Crystal, System, Functional, Remark, Electrostatic potential step ΔV at path length s = 1.92 Å (upper minus lower vacuum) [V]
monolayer Ga2S3 in the α-In2Se3 structure, "at -2% biaxial strain, uniform polarization reversal at fixed lattice, starting with the fourfold metal below and sixfold above, s is the path length over all atoms", r²SCAN+rVV10, not checked against measurements, 0.00